Calculated properties

Crystal & Method & Remark & Barrier to pass through the sheet from its deepest site [eV] \\
\hline
single Zr atom on free-standing monolayer 1H-MoTe$_2$ with a single Mo vacancy & RPBE on r2SCAN+rVV10 geometries & not checked against measurements; leaving the opening costs more & 6.35 \\
one N atom on free-standing graphene with a Stone-Wales defect & RPBE-D3(0) on r2SCAN+rVV10 geometries & r2SCAN+rVV10 missed the one such barrier measured; bonds of the sheet break open; only between two bound sites, not for getting free; leaving the opening costs more; partly strain, at r2SCAN+rVV10's lattice constant & 2.04 \\
one Pt atom on free-standing pristine monolayer WSe$_2$ in the 1H phase, under 6% biaxial tension & rev-vdW-DF2 on r2SCAN+rVV10 geometries & not checked against measurements & 1.09 \\
one Zr atom on a free-standing pristine PtS$_2$ monolayer with the octahedral 1T structure & HSE06+rVV10 on r2SCAN+rVV10 geometries & not checked against measurements; may not be converged; at its deepest site the atom has taken the place of one Pt, which it pushed off & 2.57 \\